When He trapped at a vacancy of Mo in MoN in Pnma (He next to 6 N and 4 Mo) is calculated with r²SCAN, the shortest He-N distance is 2.20 Å, the shortest He-Mo distance is 2.72 Å and the distance of He from the nearest ideal Mo site (a vacated one) is 0.13 Å.